Simulation summary

Within transition-state theory on HSE06-D3(BJ)//r2SCAN+rVV10, the etch step (*O)3Si(CH3) + HF(g) → (*O)2SiF(CH3) + *OH (HF breaking the Si-O back bond) on α-cristobalite SiO2 cut along the (101) plane and hydroxylated to 4.9 Q³ Si–OH groups per nm² (1.63 nm² surface cell) (remark: r2SCAN+rVV10 missed its lab check on barriers) is found to have a log10 of the reaction rate per free site in s⁻¹ from the gas phase at 1 Torr and 25 °C of -15.7, a log10 of the reaction rate per free site in s⁻¹ from the gas phase at 1 Torr and 250 °C of -8.0, a log10 of the reaction rate per free site in s⁻¹ from the gas phase at 1 Torr and 600 °C of -3.8, a decadic logarithm of the barrier-crossing rate constant in s⁻¹ from the adsorbed state at 25 °C of -14.7, a decadic logarithm of the barrier-crossing rate constant in s⁻¹ from the adsorbed state at 250 °C of -3.1 and a decadic logarithm of the barrier-crossing rate constant in s⁻¹ from the adsorbed state at 600 °C of 3.0.
The reaction GeH4(g) → GeH3* + H* (dissociative adsorption) at the two atoms of one dimer (bare Si and bare Si) on otherwise Br-terminated Si(001)-(2×1) (2.36 nm² surface cell) was studied in transition-state theory on HSE06-D3(BJ)//r2SCAN+rVV10 with a CCSD(T) cluster correction (remark: r2SCAN+rVV10 missed its lab check on barriers), where its log10 of the reaction rate per free site in s⁻¹ from the gas at 1 Torr and 400 °C equals 3.8, its log10 of the reaction rate per free site in s⁻¹ from the gas at 1 Torr and 600 °C equals 3.6, its log10 of the reaction rate per free site in s⁻¹ from the gas at 1 Torr and 800 °C equals 3.5, its log10 of the reaction rate per free site in s⁻¹ from the gas at 1 Torr and 1000 °C equals 3.5, its log k (base 10, s⁻¹) referenced to the adsorbed state, T = 400 °C equals 9.8 and its log k (base 10, s⁻¹) referenced to the adsorbed state, T = 600 °C equals 10.4.